Within PBE, trigonal PbSi3C3Sn (No. 156) is found to have an average DOS within approximately ±0.2 eV of the Fermi level of 0.237 states/eV per atom.
orthorhombic NbVO4 (No. 65) ((001) plane strained biaxially by +1.5%) was studied in PBEsol (remark: not the ground state), where its longest O–neighbour distance in the first coordination sphere equals 2.018 Å and its strain perpendicular to the (001) plane equals -1.602 %.
wolframite-type ScTaO4 ((001) plane strained biaxially by -1.5%) was studied in BLYP, where its calculated Eg (direct) equals 3.850 eV.
Within HSE06@PBE, monoclinic InAlGa2S6 (No. 8) (uniaxial strain ε = -1.5% along [010]) is found to have a calculated band-gap energy of 2.51 eV.